DFT results

sublimation In2(dmae)2(Me)4(s) → In2(dmae)2(Me)4(g), molecular crystal, space group Pna21; rev-vdW-DF2 (remark: this method missed its lab check on differences between like compounds); zero-point energy change on sublimation -3.9 kJ/mol
solid Fe(C14H14O) (C14H14O has SMILES CC(CC([O-])=C1C=CC=C1)c1cc[cH-]c1), molecular crystal, P212121, Z = 4 (primitive cell); rev-vdW-DF2 (remark: this method missed its lab check on differences between like compounds); zero-point energy change on sublimation -4.1 kJ/mol
solid C4H10BCl3O (SMILES CC[O+](CC)[B-](Cl)(Cl)Cl), molecular crystal, space group Pbcn, 8 formula units per primitive cell; rev-vdW-DF2 (remark: this method missed its lab check on differences between like compounds); zero-point energy change on sublimation -2.6 kJ/mol
solid C10H20ClN2Sb (SMILES CC(C)(C)[N]1C=C[N](C(C)(C)C)[Sb]1[Cl]), molecular crystal, space group Pbca, 8 formula units per primitive cell; rev-vdW-DF2 (remark: this method missed its lab check on differences between like compounds; the crystal's bond lengths may be wrong, to judge by measurements); zero-point energy change on sublimation -3.9 kJ/mol
solid Hf(C6H10NO)2(NEt2)2 (C6H10NO has SMILES CN=C(C)C=C(C)[O-]), molecular crystal, space group C2/c, 2 formula units per primitive cell, hypothetical packing copied from the Zr analogue; rev-vdW-DF2 (remark: this method missed its lab check on differences between like compounds); zero-point energy change on sublimation -3.2 kJ/mol
solid FePb2(hfac)6, molecular crystal, space group P-1, Z = 1 per primitive cell, ordered model of a disordered crystal; rev-vdW-DF2 (remark: this method missed its lab check on differences between like compounds); zero-point energy change on sublimation -3.2 kJ/mol